Q: What does r2SCAN give for the point defect Mn_Ti in TiRh5 (Cmmm) (1 in every 6 substituted)?
A: The unit-cell edge length a is 3.801 Å, the b-axis lattice constant is 11.49 Å, the cell parameter along the c axis is 3.810 Å, the average distance from the dopant site to its 12 nearest neighbors is 2.701 Å and the per-atom volume change ΔV/V0 is -0.159 %.

Task: estimate the PET-OMAD-S (machine-learned potential) result for the point defect Al_Ga in MgPt5Ga (P4/mmm) (1 in every 4 substituted).
Answer: substitutional energy -0.65 eV

Q: What does r2SCAN+SOC give for the point defect Hf_V in AlB2-type vanadium diboride (P6/mmm) (1 in every 8 substituted)?
A: The substitutional energy is -0.01 eV.

Q: What does BLYP+SOC give for the (110) surface of Fe2CoPd3 (P4/mmm) (3.7 Å film)?
A: The electronic DOS in a window of about ±0.2 eV centered on the Fermi energy is 1.201 states/eV per atom, the highest spin magnetic moment among all atomic sites is 3.064 μB and the max. abs. orbital moment on a single atom is 0.150 μB.